Calculated properties

[r²SCAN] am-InGaZnO4, Zn atom (bonded to 4 O; 3.47 Å from the defect) at an O vacancy holding one H (charge +1; as H on metal; the missing O was bonded to 3 In and 1 Zn; nearest metals In at 2.1 Å, In at 2.3 Å, In at 2.4 Å, Zn at 2.4 Å and Zn at 3.0 Å) (remark: not checked against measurements; a learned potential made the glass; without the cell's charged background, about 0.2 eV higher per unit of positive charge; with the core hole its sign may differ): initial-state ΔBE(Zn 1s) vs. the Zn mean in the defect-free film = -0.50 eV, ΔEB(Zn 1s, initial state) with respect to the same site in the defect-free cell = 0.01 eV